Calculated properties

atomic Cl adsorbed on Si-terminated IrSi(011) (axes b < a < c) precovered with 19.1 Ir per nm², supercell area of 1.57 nm² by rev-vdW-DF2 => d(Cl_ads–Ir_surf), shortest 2.33 Å